First-principles data

| Crystal | Case | Theory | Result |
|---|---|---|---|
| clean Ge(001)-2×1 | reaction Si (adatom) + Ge (top layer) → Si (top layer) + Ge (adatom) (an adatom's exchange into the top layer), 2.56 nm² cell | r²SCAN+rVV10 | zero-point correction to the activation barrier -0.01 eV; zero-point correction to the reaction energy 0.00 eV |
| clean silicon (111) surface with a 2×2 array of adatoms | reaction SiH2Cl2(g) → SiHCl2* + H* (dissociative adsorption; SiHCl2 goes to the Si adatom and H to the Si rest atom) at an adatom and the nearest rest atom (bare Si and bare Si), 1.54 nm² supercell | r²SCAN+rVV10 | zero-point correction to the activation barrier (from the adsorbed state) -0.10 eV; zero-point correction to the transition-state energy (relative to the separated reactants) -0.09 eV; zero-point correction to the adsorption energy before reaction 0.01 eV; zero-point correction to the reaction energy (from the separated reactants to the product) 0.03 eV |